WC run on TiS2 (space group I4_1/amd), Pd on the Ti site (Pd_Ti), 1 in 8 (remark: doubtful: it includes the strain energy of another functional's geometry) finished: ΔE_sub = 3.92 eV